Computed values

crystal	space group	system	theory	remark	surface energy [J/m2]	lab value
IrPtO₄	P4̄2₁m	(100) slab, film thickness 6.9 Å	MACE-MPA-0 (machine-learned potential)	-	1.40	-
OsSbSe	P2₁/c	(010) slab, film thickness 12.6 Å	PBEsol	-	1.31	-
B1 GeC	-	(001) slab, film thickness 6.5 Å	MACE-MPA-0 (machine-learned potential)	-	0.46	-
LuGa₃	Pm3̄m	(111) slab, film thickness 7.3 Å	MACE-MPA-0 (machine-learned potential)	-	0.91	-
wurtzite CdSe	-	(101̄0) slab, film thickness 14.9 Å	PBEsol	-	0.31	-
Na₂ClBr	R3̄m	(112̄0) slab, film thickness 4.0 Å	PET-OMat-S+D3(BJ) (machine-learned potential)	-	0.39	-
Fe₅Ni₂	C2/m	(100) slab, film thickness 12.2 Å	r²SCAN	doubtful: it includes the strain energy of another functional's geometry	2.40	-
TiNbC₂	P4/mmm	(110) slab, film thickness 6.6 Å	SevenNet-l3i5 (machine-learned potential)	-	1.92	-
ZrTiSi₂	Pmn2₁	(010) slab, film thickness 13.4 Å	PET-OMAD-S (machine-learned potential)	-	2.45	-
LiPS3	C2/m	(110) surface, 16.9 Å film	PBE	-	0.04	-
InAlPAs	R3m	(11-20) surface, 8.2 Å film	RPBE+D3	doubtful: it includes the strain energy of another functional's geometry	0.66	-
Nb	Im3̄m	(001) slab, film thickness 14.7 Å	EAM (force field)	-	2.36	Nb (Im-3m): mean surface energy = 2.21 J/m² (at melting point, in vacuum, zero creep)